1. alpha-tungstia (P4/nmm), Cu_i^0, 32-atom simulation cell: PBE theoretical energy of the lowest unoccupied state relative to the highest occupied state 0.000 eV
2. NaCl-type hafnium(IV) carbide(001) slab, 4.6 Å slab: LDA electronic DOS in a window of about ±0.2 eV centered on the Fermi energy 0.142 states/eV per atom